Computed values

Within optPBE-vdW, LiTiRhSn (F-43m) is found to have a ΔHf of -0.65 eV atom⁻¹. Within SOGGA, Hf2 Pd12 Sc1 Ti1 (I4/mmm) (-1% uniaxial strain along [100]) is found to have a volume per atom of 14.9 Å^3/atom. Within AM05, CaCr2S4 (P2/m) (spins parallel) is found to have a largest local spin magnetic moment μ_spin of 2.841 μ_B. Pb1 S3 Se1 Sn2 Zn1 (Cm) was studied in DFT-PBEsol, where its ΔHf equals -0.45 eV atom⁻¹. S2 Se4 Sn2 V1 (C2/m) (on the lattice of TaSn2S2Se4) was studied in rev-vdW-DF2, where its calculated bandgap energy equals 0.00 eV. Within SevenNet-0 (machine-learned potential), Ba1 F6 Re1 (R3̄m) is found to have a bulk modulus B0 of 48 GPa. C34H20F4O2 (P-1) was studied in r2SCAN+D3(BJ) (remark: without LO-TO splitting), where its highest Γ-point phonon frequency equals 3240 cm^-1. MgBe3Se4 (P-43m) (-3% biaxial strain in the (001) plane) was studied in rSCAN, where its average electron effective mass equals 0.41 m_e. Within DFT (r2SCAN), Cu5 Ta1 (Cmmm) is found to have a bulk modulus B0 of 172 GPa. Ag1 Al1 Mg1 Se3 (Cm) (Cm order with 57% unlike pairs) was studied in SevenNet-l3i5+D3(BJ) (machine-learned potential), where its configurational energy relative to the ordered Cm structure containing 71% unlike pairs equals 59.27 meV atom⁻¹. Ga4 Sb2 Sn1 Te1 (Cm) was studied in PET-MAD-S 1.6 (machine-learned potential), where its isotropic shear modulus μ (Hill approximation) equals 22.66 GPa, its E_VRH equals 57.40 GPa, its Γ-point frequency of the computational cell's topmost phonon branch equals 236.7 cm^-1, its energy relative to the ordered I4̄2m structure equals 36.35 meV atom⁻¹, its Poisson's ratio from the Hill-averaged bulk and shear moduli equals 0.267 and its vL (polycrystal) equals 3.647 km/s. Within r2SCAN+D3(BJ), Se6 Ti2 Zr1 (P3̄1m) (on the lattice of ZrSn2Se6) is found to have a calculated Eg^dir of 0.553 eV.